Calculated properties

## Y(IO3)3 in P21/c
r²SCAN results
heat of formation: -1.06 eV/atom

## Sc2HfZr in Pmm2
r²SCAN results
heat of formation: 0.07 eV/atom